Task: estimate the DFT (PBE) result for perovskite KCuF3 (I4/mcm).
Answer: highest phonon at Γ with LO-TO splitting 476 cm⁻¹

Task: estimate the DFT (PBEsol) result for spinel ZnCr₂S₄.
Answer: highest phonon at Γ with LO-TO splitting 389 cm⁻¹

Task: estimate the PBE0 result for rock-salt AgF (Fm3̄m).
Answer: highest phonon at Γ with LO-TO splitting 293 cm⁻¹ and LO phonon at Γ 293 cm⁻¹
When it is measured, the zone-centre LO phonon is 9.6 THz, or 320 cm⁻¹ (NaCl structure).

Q: What does r2SCAN0 give for Ag₂MoO₄ (Fd3̄m)?
A: The highest phonon at Γ with LO-TO splitting is 937 cm⁻¹.

Task: estimate the BLYP result for ZrSiS (P4/nmm) (remark: the same as without the splitting, since it is a metal in BLYP).
Answer: highest phonon at Γ with LO-TO splitting 317 cm⁻¹

Q: What does DFT (r2SCAN) give for wurtzite BeO?
A: The highest phonon at Γ with LO-TO splitting is 1106 cm⁻¹.
Experimentally, BeO (P63mc) has a zone-centre LO phonon of 1085 cm⁻¹ (wurtzite, single crystal, A1).

Task: estimate the r2SCAN+D3 result for orthorhombic TbMnO₃ (remark: with HSE06's ε∞).
Answer: highest phonon at Γ with LO-TO splitting 737 cm⁻¹

Q: What does r2SCANh give for Li₂GeO₃ (Cmc2₁)?
A: The highest phonon at Γ with LO-TO splitting is 919 cm⁻¹.

Q: What does DFT (LDA) give for hexagonal MgB₂ (remark: the same as without the splitting, since it is a metal in LDA)?
A: The highest phonon at Γ with LO-TO splitting is 708 cm⁻¹.

Q: What does RPBE give for spinel ZnGa₂O₄ (Fd3̄m)?
A: The highest phonon at Γ with LO-TO splitting is 642 cm⁻¹.

Q: What does RPBE give for α-KHF2 (I4/mcm)?
A: The highest phonon at Γ with LO-TO splitting is 1620 cm⁻¹.

Task: estimate the revPBE+D3 result for diamond-cubic Ge (remark: the same as without the splitting, since it has no polar mode).
Answer: highest phonon at Γ with LO-TO splitting 292 cm⁻¹
Experimentally, it has a zone-centre LO phonon of 301 cm⁻¹ (diamond, 298 K).

Q: What does r2SCANh give for LiF (Fm-3m)?
A: The highest phonon at Γ with LO-TO splitting is 667 cm⁻¹ and the LO phonon at Γ is 667 cm⁻¹.
As measured, it has a zone-centre LO phonon of 659 cm⁻¹ (NaCl type).

Task: estimate the PBEsol, harmonic, on the crystal relaxed again in that result for scheelite-type BaMoO₄.
Answer: highest phonon at Γ with LO-TO splitting 899 cm⁻¹

Q: What does r2SCAN+U, with HSE06's ε∞ give for calcite-type FeBO₃ (R3̄c)?
A: The highest phonon at Γ with LO-TO splitting is 1358 cm⁻¹.

Task: estimate the DFT (LDA) result for ZnAl₂O₄ spinel.
Answer: highest phonon at Γ with LO-TO splitting 825 cm⁻¹

Task: estimate the B3LYP result for CdCl₂ (R3̄m) (remark: it relaxed far from the starting structure).
Answer: highest phonon at Γ with LO-TO splitting 222 cm⁻¹

Task: estimate the HSE06+D3 result for schafarzikite (FeSb₂O₄) (remark: D3 may have made this false).
Answer: highest phonon at Γ with LO-TO splitting 764 cm⁻¹

Task: estimate the HSEsol result for hexagonal InN.
Answer: highest phonon at Γ with LO-TO splitting 625 cm⁻¹
Experimentally, it has a zone-centre LO phonon of 588 cm⁻¹ (wurtzite, A1, first-order Raman scattering).

Q: What does DFT (r2SCAN) give for EuPd₂Si₂ (I4/mmm) (remark: the same as without the splitting, since it is a metal in r²SCAN)?
A: The highest phonon at Γ with LO-TO splitting is 353 cm⁻¹.

Q: What does rev-vdW-DF2 give for rock-salt EuTe (remark: the same as without the splitting, since it is a metal in rev-vdW-DF2)?
A: The highest phonon at Γ with LO-TO splitting is 119 cm⁻¹.
Experiment gives EuTe (phase not stated) a zone-centre LO phonon of 145 cm⁻¹ (1.8 K, resonant Raman scattering).

Q: What does r2SCAN+rVV10 give for monoclinic CuO (C2/c) (remark: with HSE06's ε∞)?
A: The highest phonon at Γ with LO-TO splitting is 655 cm⁻¹.

Task: estimate the r2SCAN0 result for alpha-MoO₃ (Pnma).
Answer: highest phonon at Γ with LO-TO splitting 1127 cm⁻¹

Task: estimate the revPBE+D3 result for orthorhombic Sb₂Se₃.
Answer: highest phonon at Γ with LO-TO splitting 215 cm⁻¹

Task: estimate the r2SCAN+U result for spinel ZnCo₂O₄.
Answer: highest phonon at Γ with LO-TO splitting 730 cm⁻¹

Task: estimate the DFT (r2SCAN) result for zinc-blende BN.
Answer: highest phonon at Γ with LO-TO splitting 1296 cm⁻¹ and LO phonon at Γ 1296 cm⁻¹
As measured, it has a zone-centre LO phonon of 1305 cm⁻¹ (cubic, polycrystal, Raman scattering).

Q: What does DFT (r2SCAN) give for cubic CaF₂?
A: The highest phonon at Γ with LO-TO splitting is 476 cm⁻¹ and the LO phonon at Γ is 476 cm⁻¹.
In the lab, it shows a zone-centre LO phonon of 473 cm⁻¹ (fluorite).

Q: What does DFT (LDA) give for scheelite-type BaWO4 (I41/a)?
A: The highest phonon at Γ with LO-TO splitting is 932 cm⁻¹.

Task: estimate the RPBE result for PtSe₂ (P3̄m1) (remark: it relaxed far from the starting structure).
Answer: highest phonon at Γ with LO-TO splitting 219 cm⁻¹

Task: estimate the RPBE result for URu₂Si₂ (I4/mmm) (remark: the same as without the splitting, since it is a metal in RPBE).
Answer: highest phonon at Γ with LO-TO splitting 426 cm⁻¹

Task: estimate the r2SCAN+D3 result for monoclinic GaTe (C2/m).
Answer: highest phonon at Γ with LO-TO splitting 286 cm⁻¹

Task: estimate the HSE06+D3 result for cubic Cu₃N.
Answer: highest phonon at Γ with LO-TO splitting 722 cm⁻¹ and LO phonon at Γ 722 cm⁻¹